{"compound": "3R-MoSe₂", "method": "PBEsol on HSE06 bands+SOC", "hole mobility at 300 K (in the basal plane) [cm²/(V s)]": 226.0, "hole mobility at 300 K (in the strained plane, on average) [cm²/(V s)]": 226.0}